First-principles data

Formula & Symmetry & Case & Theory & Remark & Result \\
\hline
Sr₃Ca₄Zn & P4/mmm & (110) face, 11.0 Å thin film & PBEsol & - & work function 2.68 eV \\
In₃Ga₄P₅As₂ & Cm & neutral P-on-In antisite defect (site 3 of 3), 42 atoms per supercell & r²SCAN+D3(BJ)-ATM & - & computed largest gap near EF 0.291 eV; computed energy gap between occupied and unoccupied states 0.151 eV \\
In5GaP3As3 & Pm & Mg substituting for In (site 2 of 5), 1 in 10 & r²SCAN+rVV10 & doubtful & cell spin magnetic moment 0.333 Bohr magnetons; maximum atom-resolved spin moment 0.050 Bohr magnetons \\
Al₅As₂Sb₃ & R3m & neutral missing Al atom (site 1 of 5), 40 atoms per supercell & DD-r²SCANH & doubtful & cell spin magnetic moment 0.250 Bohr magnetons; maximum atom-resolved spin moment 0.061 Bohr magnetons \\
TiTaNi₂Si₂ & Amm2 & neutral missing Si atom (14-fold site), 24 atoms per supercell & PBEsol & - & electronic density of states near the Fermi level (within about 0.4 eV) 0.669 states/eV per atom \\
FeMn₂S₄ & Cm & - & HSE06 & - & electronic density of states near the Fermi level (within about 0.4 eV) 0.038 states/eV per atom; spin polarisation in the vicinity of the Fermi level 6.73 %; maximum atom-resolved spin moment 4.396 Bohr magnetons \\
CrSi & P4/nmm & neutral C interstitial, 32-atom cell, Cr-rich growth conditions & PBEsol & - & defect formation energy 1.99 eV \\
ScBiO₃ & R3̄ & neutral missing Sc atom, 30 atoms per supercell & PBEsol & doubtful & cell spin magnetic moment 0.440 Bohr magnetons; maximum atom-resolved spin moment 0.070 Bohr magnetons \\
HfGeSi₂O₈ & Cmm2 & N dopant on an O site (next to 1 Ge, 1 Hf and 1 Si), 1 in every 16 substituted & r2SCAN & - & computed energy gap between occupied and unoccupied states 1.273 eV \\
CrF₅ & C2/c & neutral Cu interstitial, 36-atom cell, Cr-rich growth conditions & r2SCAN & doubtful: it includes the strain energy of another functional's geometry & defect formation energy -4.14 eV \\
Ti₄C & R3̄m & (101̄1) face, 5.1 Å thin film & r2SCAN & - & γ_surf 2.09 J/m^2 \\
NaInP & C2/m & - & r²SCAN+rVV10 & - & computed largest gap near EF 0.770 eV; computed energy gap between occupied and unoccupied states 0.770 eV \\